We ran r2SCAN+rVV10 on the (1 1 0) Ti3CN2 surface (Cmcm) (thickness t = 8.0 Å) and found that its surface formation energy is 2.54 J/m^2. When LaPdNi3B (P6/mmm) is calculated with DFT (PBEsol), the density of states within about 0.4 eV of the Fermi energy is 0.452 states/eV per atom. We ran optPBE-vdW on a (101)-oriented film of VCu2 (~10 Å thick ({331} of the parent cubic lattice)) and found that its density of states within about 0.2 eV of the Fermi energy is 0.954 states/eV per atom. We ran optB86b-vdW on a Cu atom occupying a Co lattice site in W2RhCo (I4/mmm) (substituted fraction x = 1/8) and found that its density of states within about 0.4 eV of the Fermi energy is 0.642 states/eV per atom.